DFT results

compound & system & method & remark & C_Q(⁶⁷Zn) [MHz] \\
\hline
a-InZnO (In:Zn = 1:1) & Zn atom (bonded to 3 O and 1 H; to 4 O without the defect; 1.98 Å from the defect) at an O vacancy holding one H (charge +1; as H on metal; the missing O was bonded to 1 In and 3 Zn; nearest metals In at 1.8 Å, Zn at 2.1 Å, Zn at 2.3 Å, Zn at 3.1 Å and Zn at 3.3 Å) & LAK on r²SCAN geometries & such values missed their lab check; a learned potential made the glass; includes a lasting rearrangement of the glass & -37.4 \\